DFT results

With HSE06, we obtain for N interstitial near the Si4O5N2–Si(001) interface (1.5 Å into the Si from interface 2, bonded to 3 Si at charge +1, bonded to 2 Si at charge -1) (remark: one site in one model; includes a wider rearrangement of the stack; its rebonding leaves an atom further out short of a bond; this method missed its lab check; includes rebonding) a vertical level above valence band of Si (charge -1 to 0) of 0.14 eV, a relaxation energy after the vertical transition (charge -1 to 0) of 0.75 eV and a mass-weighted displacement ΔQ between the charge states (0/-1) of 12.1 amu^½ Å.

With HSE06, we obtain for interstitial O near the interface of HfSiO4 on Si(001) (0.5 Å into the Si from interface 2, the lower (001) face of Si against HfSiO4, bonded to 3 Si at charge +2, bonded to 2 Si at charge -2) (remark: one site in one model; a metastable level; not converged with the cell's size; its depth differs with its charge; this method missed its lab check; includes rebonding) a vertical level above valence band of Si (charge +2 to +1) of 0.79 eV, a relaxation energy after the vertical transition (charge +2 to +1) of 0.56 eV and a mass-weighted displacement ΔQ between the charge states (+2/+1) of 7.7 amu^½ Å.

With HSE06, we obtain for interstitial O near the interface of ZrO2/SiO2 on Si(001) (0.9 Å into the amorphous SiO2 from interface 1, the upper (001) face of Si against SiO2, bonded to 2 Si at charge +1, bonded to 2 Si at charge -2) (remark: one site in one model; a metastable level; its rebonding leaves an atom further out short of a bond; the defect moves or rebonds away from this site; not converged with the cell's size; this method missed its lab check) a vertical level above valence band of Si (charge +1 to 0) of 0.24 eV, a relaxation energy after the vertical transition (charge +1 to 0) of 0.19 eV and a mass-weighted displacement ΔQ between the charge states (+1/0) of 2.6 amu^½ Å.

Calculations on a missing Si atom close to the Si2N2O/Si(001) heterointerface (9.0 Å into the Si from interface 2, at a site bonded to 4 Si) with HSE06 (remark: one site in one model; the defect moves or rebonds away from this site; a broken-symmetry spin state; this method missed its lab check; includes rebonding) yield a vertical level above valence band of Si (charge 0 to -1) of 0.99 eV, a relaxation energy after the vertical transition (charge 0 to -1) of 0.36 eV, a vertical level above valence band of Si (charge -1 to 0) of 0.41 eV, a relaxation energy after the vertical transition (charge -1 to 0) of 0.22 eV and a mass-weighted displacement ΔQ between the charge states (0/-1) of 7.8 amu^½ Å.